CO2 on the bare Ta-terminated θ-TaN(0001) surface, adsorbed without dissociation, 1.12/nm²; vdW-DF2 (remark: the surface is metastable, as it has a lower form; at best metastable, as a reacted form is lower in r2SCAN+rVV10); shortest interfacial O-Ta bond, adsorbate O to substrate Ta 2.06 angstrom